{"compound": "wurtzite GaN with 16.7% Sc on the cation sublattice", "system": "0 GPa, Ga40Sc8N48 quasirandom supercell, single configuration", "method": "hybrid DFT (HSE06)", "remark": "this method missed its lab check", "calculated band gap (counting any defect levels) [eV]": 3.52}
{"compound": "HfNiP", "space_group": "Pnma", "system": "r2SCAN structure, axes b < a < c", "method": "r2SCAN + Boltzmann transport with a constant mean free path", "remark": "not checked against measurements", "transverse orbital magnetoresistance Δρ/ρ (averaged over three axes, with field times mean free path at 100 T nm) [%]": 2.3, "transverse orbital magnetoresistance Δρ/ρ (averaged over three axes, with field times mean free path at 1000 T nm) [%]": 52, "longitudinal orbital magnetoresistance Δρ/ρ (averaged over three axes, with field times mean free path at 100 T nm) [%]": 1.4, "longitudinal orbital magnetoresistance Δρ/ρ (averaged over three axes, with field times mean free path at 1000 T nm) [%]": 28}
{"compound": "an isolated pair of neutral Ne and Sb atoms", "system": "lowest electronic state found, relative to the separate atoms", "method": "scalar-relativistic PBE0", "remark": "not checked against measurements", "interaction energy (0.5 Å apart) [eV]": 999.5, "interaction energy (0.6 Å apart) [eV]": 568.4, "interaction energy (0.7 Å apart) [eV]": 346.5, "interaction energy (0.8 Å apart) [eV]": 222.3, "interaction energy (0.9 Å apart) [eV]": 143.0, "interaction energy (1 Å apart) [eV]": 89.67}
{"compound": "gas-phase dissociation ZrCl2(OEt) → ZrCl(OEt) + Cl", "method": "B2GP-PLYP-D3(BJ)//ωB97X-D3(BJ)", "remark": "not checked against measurements; a ground state's spin is unsure", "bond dissociation energy at 0 K [eV]": 5.42}
{"compound": "amorphous In-Ga-Zn-O (In:Ga:Zn = 2:1:2)", "system": "In atom (bonded to 6 O; 2.97 Å from the defect) at interstitial H (charge -1; as H on metal; nearest metals In at 1.8 Å, In at 2.0 Å, In at 3.0 Å, Ga at 3.0 Å and Zn at 3.2 Å)", "method": "DFT (r2SCAN)", "remark": "not checked against measurements; a learned potential made the glass; usually not the lowest form at this charge; without the cell's charged background, about 0.2 eV higher per unit of positive charge; with the core hole its sign may differ", "initial-state In 1s binding-energy shift (relative to its element's mean in the defect-free film) [eV]": -0.53, "initial-state In 1s binding-energy shift (relative to the same atom without the defect) [eV]": -0.03}
{"compound": "amorphous Si3N4 surface with 4.3 NH2 and 4.3 NH groups per nm² after WF6 reacts with N-H* to form N-WF5* and release HF", "system": "reaction WF5* + H2 → WHF4* + HF, A = 1.16 nm² per cell", "method": "optB88-vdW//r2SCAN+rVV10", "remark": "not checked against measurements; its edge-sharing tetrahedra may be unusually reactive; one patch of a glass that a learned potential made; the precursor's own reaction is doubtful; the slab has a lower form", "reaction energy (from the separated reactants to the separated products) [eV]": 1.58, "reaction energy (from the separated reactants to the separated products, with the surface annealed) [eV]": 1.42}
{"compound": "Cu2O", "space_group": "Pn-3m", "system": "hydrogen diffusing interstitially, path: the lowest for long-range travel, charge +1", "method": "DFT (PBEsol)", "remark": "not checked against measurements", "lowest principal value of the saddle's elastic dipole less the ground state's orientation average (positive if it expands the crystal) [eV]": 0.6, "middle principal value of the saddle's elastic dipole less the ground state's orientation average (positive if it expands the crystal) [eV]": 1.3, "highest principal value of the saddle's elastic dipole less the ground state's orientation average (positive if it expands the crystal) [eV]": 1.3}
{"compound": "a-SiO2 with a surface OH coverage of 4.1 per nm²", "system": "tricarbonyl(1,3-cyclohexadiene)ruthenium adsorbed on a full inhibitor layer of trimethoxy(propyl)silane (bound by Si(nPr)(OMe)3 + H* → SiC5H13O2* + CH4O; 2.8 per nm²), less one molecule per cell,, A = 1.45 nm² per cell", "method": "optB88-vdW//r2SCAN+rVV10", "remark": "not checked against measurements; one patch of a glass that a learned potential made; the slab has a lower form", "molecular adsorption energy (negative if bound) [eV]": -0.98}
{"compound": "gas-phase reaction Si5H12 + NH3 → Si(SiH3)3(NH2) + SiH4", "method": "transition-state theory on r2SCAN-D4//PBE0-D3(BJ)", "remark": "not checked against measurements; the barrier from the reactants' complex may be much higher", "log10 of the rate per molecule in s⁻¹ under 100 Pa of the co-reactant (200 °C)": -14.1, "log10 of the rate per molecule in s⁻¹ under 100 Pa of the co-reactant (300 °C)": -10.9, "log10 of the rate per molecule in s⁻¹ under 100 Pa of the co-reactant (400 °C)": -8.7}
{"compound": "amorphous HfO2 layer between (001)-oriented TaN electrodes with an additional 4.8 oxygen atoms per square nanometre", "system": "N atom (bonded to 6 Ta at 2.17 to 2.30 Å; 3.1 Å from the defect's centre; 2.2 Å into the electrode from the electrode's outer plane) at an N vacancy (4.4 Å into the electrode from the electrode's outer plane) in a stack", "method": "LAK ΔSCF on r2SCAN geometries", "remark": "atoms' shifts narrowly missed their lab check; one small model of the interface; the stack has a lower, rebuilt form", "core-level N 1s binding energy (from the Fermi level, calibrated to one measured line) [eV]": 398.03, "core-level N 1s binding-energy shift (relative to the mean line inside the electrode without the defect) [eV]": 0.06}
{"compound": "bare RuAl(110) surface", "system": "S atom (bonded to 2 O, and to 2 Ru of the surface) of intact adsorbed SO2, surface coverage 1.00 nm⁻²", "method": "RPBE ΔSCF on r2SCAN+rVV10 geometries", "remark": "its lab check passed, but had no case like this", "core-level S 2p3/2 binding energy (from the Fermi level, calibrated to one measured line) [eV]": 164.90}
{"compound": "monoclinic HfO2", "space_group": "P21/c", "system": "technetium-for-hafnium substitution, overall spin moment 0 μB when the defect charge is +3, 1 μB when it is +2", "method": "HSE06 + one-dimensional multiphonon theory", "remark": "the host also self-traps holes; the repulsion is overstated; depends on where the coupling is taken; such values missed their lab check badly, and real capture can be far faster", "direct multiphonon capture cross-section at 300 K (hole capture at charge +2) [cm²]": 1e-23, "direct multiphonon capture cross-section at 450 K (hole capture at charge +2) [cm²]": 6.8e-23, "direct multiphonon capture coefficient at 300 K (hole capture at charge +2) [cm³/s]": 6.7e-17, "activation energy of the capture cross-section near 300 K (hole capture at charge +2) [eV]": 0.13}
{"compound": "the gas-phase dissociative electron attachment e⁻ + InFBr2 → InBr2⁻ + F", "method": "CCSD(T)//ωB97X-D3(BJ)", "remark": "not checked against measurements", "thermochemical threshold energy at 0 K [eV]": 1.15}
{"compound": "second transition state in the aqueous cleavage of the Si-N bond of Si(NH2)3-NH2 (a cluster model of silicon nitride) by HF with acetic acid", "system": "3 further explicit waters, etchant at 1 mol/L, its parts already together, associative path; at this point: H transfer", "method": "B3LYP-D4/C-PCM", "Si-N distance (bond to the leaving group) [Å]": 2.000, "magnitude of the imaginary frequency [cm-1]": 653}
{"compound": "polar o-ZrO2 with 6.25% of the cations replaced by B and 1.56% of the O sites left vacant as compensation", "system": "0 GPa, Zr30B2O63 quasirandom supercell, single configuration", "method": "DFT (LDA)", "remark": "not checked against measurements", "Hill bulk modulus [GPa]": 210, "Hill shear modulus [GPa]": 93}
{"compound": "freestanding corundum-type Al2O3 (α phase, R-3c) nanosheet with (0001) faces and a thickness of 8 cation layers", "system": "indices based on a 4.8 × 4.8 × 13.0 Å unit cell, -2% in-plane biaxial strain, no adsorbates", "method": "LDA on r2SCAN+rVV10 geometries", "remark": "not checked against measurements", "surface energy (mean of both faces, relative to the equally strained crystal) [J/m²]": 2.29, "energy relative to the bulk α (corundum, R-3c) phase without strain [meV per cation]": 359.9, "energy of the equally strained crystal that it was cut from relative to the bulk α (corundum, R-3c) phase without strain [meV per cation]": 25.2, "magnitude of the difference between its faces' vacuum levels [eV]": 0.00}
{"compound": "amorphous InGaZnO4 (cooled at 270 K/ps)", "system": "O atom (bonded to 1 In and 2 Ga; 3.79 Å from the defect) at interstitial H (charge +1; as a hydroxyl; nearest metals Zn at 2.3 Å, In at 2.5 Å, Zn at 2.8 Å, In at 2.9 Å and Zn at 3.1 Å)", "method": "HSE06 on r2SCAN geometries", "remark": "such values missed their lab check; a learned potential made the glass", "quadrupole coupling C_Q of ¹⁷O [MHz]": 4.06}
{"compound": "Cl substituting for Co at the coincidence interface of Si-terminated CoSi2(111) with Ru(0001)", "system": "most stable site, one solute atom per 0.86 nm², matched at 7:13 surface cells, rotated by 5.2°, Ru strained by 2% and 2%", "method": "DFT (r2SCAN)", "remark": "an idealized interface, with no sites tried inside the Ru", "shortest Cl-Si distance from the solute [Å]": 2.44, "shortest Cl-Ru distance from the solute [Å]": 3.35, "Bader charge of the Cl solute [e]": -0.80, "Voronoi volume of the Cl solute [Å³]": 17.7}
{"compound": "elementary step H2O* → OH* + H* on Mo(110) precovered with 2.3 cyclopentadienyl groups per nm²", "system": "in-plane cell area 1.75 nm²", "method": "r2SCAN+rVV10//rev-vdW-DF2", "remark": "the same calculation in rev-vdW-DF2 missed its lab check on clean surfaces' barriers; any barrier to entering the layer is left out", "energy of the transition state relative to the gas-phase reactant [eV]": -0.31}
{"compound": "gas-phase ion-pair formation e⁻ + SnMe3(NSi2H6) → SnMe3⁺ + NSi2H6⁻ + e⁻", "method": "B2GP-PLYP-D3(BJ)//ωB97X-D3(BJ)", "remark": "not checked against measurements", "thermochemical threshold energy at 0 K [eV]": 7.24}
{"compound": "fluorinated anatase TiO2(101), with 10.3 F per nm²", "system": "reaction Ti(CH3)4* → Ti vacancy + Ti(CH3)4(g) at a top Ti atom (originally bonded to 4 O and 2 F), 1.16 nm² cell", "method": "rev-vdW-DF2//r2SCAN+rVV10", "remark": "not checked against measurements; a state may be metastable", "desorption energy of the etch product [eV]": 1.60}
{"compound": "gaseous MoCl2(OMe)", "system": "name: dichloro(methoxo)molybdenum", "method": "PBE0-D3(BJ)//ωB97X-D3(BJ)", "remark": "not checked against measurements", "vertical ionization energy [eV]": 8.66, "adiabatic ionization energy [eV]": 7.98, "vertical electron affinity [eV]": 0.93, "adiabatic electron affinity [eV]": 1.63, "anion vertical detachment energy [eV]": 2.61}
{"compound": "free pair of neutral sodium and chromium atoms", "system": "lowest electronic state found, positive when Cr carries the partial positive charge", "method": "scalar-relativistic r2SCAN", "dipole moment (0.45 Å apart) [D]": 3.06, "dipole moment (0.5 Å apart) [D]": 2.81, "dipole moment (0.6 Å apart) [D]": 1.96, "dipole moment (0.7 Å apart) [D]": 0.77, "dipole moment (0.8 Å apart) [D]": -0.26, "dipole moment (0.9 Å apart) [D]": -1.40}
{"compound": "stepped (000-1) surface of 4H-SiC (bilayer step height), all other surface sites capped by H", "system": "reaction PH3(g) → PH2* + H* (dissociative adsorption; PH2 goes to the Si atom and H to the C atom) at an atom of a step's edge and the lower terrace's nearest (bare Si and bare C), A = 2.62 nm² per surface cell", "method": "RPBE//r2SCAN+rVV10", "remark": "r2SCAN+rVV10 missed its lab check on barriers", "activation barrier (from the adsorbed state) [eV]": 0.18, "transition-state energy (relative to the separated reactants) [eV]": -0.49, "reverse barrier [eV]": 2.45}
{"compound": "the reaction Zn(C2H5)* + H* → Zn* + C2H6* on Rh(111)", "method": "rev-vdW-DF2", "remark": "a lower path, on which other bonds change too, may exist", "Zn-C distance in the transition state (breaking bond) [Å]": 2.18, "C-H distance in the transition state (forming bond) [Å]": 1.64, "magnitude of the transition state's imaginary frequency (rigid slab) [cm-1]": 1003, "net Bader charge on the adsorbate in the transition state [e]": 0.42, "zero-point correction to the forward barrier [eV]": -0.05}
{"compound": "cyclo-CH(O)CHCHCHCH adsorbed on Ir(211)", "method": "r2SCAN+rVV10//rev-vdW-DF2", "remark": "the same calculation in rev-vdW-DF2 missed its lab check", "formation energy (against H2O(g), CH4(g) and H2(g)) [eV]": 4.24}
{"compound": "reaction Ti(N(CH3)2)3(Cp)* → Ti(N(CH3)2)2(Cp)* + N(CH3)2* on Al-terminated Al3Ti(110)", "method": "optB88-vdW//rev-vdW-DF2", "remark": "the same calculation in rev-vdW-DF2 missed its lab check", "activation barrier from the adsorbed reactant [eV]": 0.54, "energy of the transition state relative to the gas-phase reactant [eV]": -0.70}
{"compound": "ReTi", "space_group": "Pm-3m", "method": "hybrid DFT (HSE06)", "remark": "not checked against measurements", "product ρλ of resistivity and mean free path (constant mean free path) [×10⁻¹⁶ Ω m²]": 6.28}
{"compound": "MgO", "space_group": "Fm-3m", "system": "primary Mg recoil, one 39.1 eV recoil event along [-0.03 0.87 1] in a 184-atom cell at 0 K, 6-fold coordinated by O, launched 41° from the vector to a bonded neighbour, initial line of flight passing 0.2 Å from the Mg atom 3.0 Å ahead", "method": "r2SCAN molecular dynamics", "potential energy over the perfect crystal's (at 3.19 fs) [eV]": 2.19, "potential energy over the perfect crystal's (at 4.48 fs) [eV]": 4.45, "potential energy over the perfect crystal's (at 7.13 fs) [eV]": 10.30, "potential energy over the perfect crystal's (at 10.03 fs) [eV]": 15.52, "potential energy over the perfect crystal's (at 15.4 fs) [eV]": 18.46, "potential energy over the perfect crystal's (at 22.81 fs) [eV]": 17.55}
{"compound": "wurtzite ZnO with 16.7% Mg on the cation sublattice", "system": "biaxially strained (-2%) (0001) film, single Zn40Mg8O48 SQS, coherent polarization reversal through the layered hexagonal phase", "method": "DFT (PBEsol)", "remark": "the same calculation in r2SCAN+rVV10 missed its lab check; real films switch at far lower fields", "intrinsic coercive field from the path's steepest slope (forward) [MV/cm]": 38.3, "intrinsic coercive field from the path's steepest slope (backward) [MV/cm]": 37.9}
{"compound": "Cu(111) (clean surface)", "system": "reaction Hf(OtBu)4 → C16H35HfO4* + H* (by C-H scission; Hf(OtBu)4 = tetrakis(tert-butoxo)hafnium) at a full inhibitor layer of pyridine (bound by pyridine → C5H4N* + ½ H2; 4.7 per nm²), A = 1.48 nm² per cell", "method": "r2SCAN+rVV10", "remark": "not checked against measurements; a higher saddle may lie on the way; the inhibitors move aside, over an unknown barrier", "transition-state energy (relative to the separated reactants) [eV]": 2.41, "activation barrier (from the adsorbed state) [eV]": 3.29, "shift of the transition-state energy by the inhibitor (inhibited less uninhibited surface, each at its best site) [eV]": 2.75}
{"compound": "the gas-phase reaction Se(NMe2)2 → Se(NMe2) + NMe2", "method": "a collision-limit estimate on ωB97M-V//PBE0-D3(BJ)", "remark": "not checked against measurements", "log10 of an upper bound on the high-pressure rate constant in s⁻¹ (200 °C)": 0.8, "log10 of an upper bound on the high-pressure rate constant in s⁻¹ (300 °C)": 4.2, "log10 of an upper bound on the high-pressure rate constant in s⁻¹ (400 °C)": 6.5}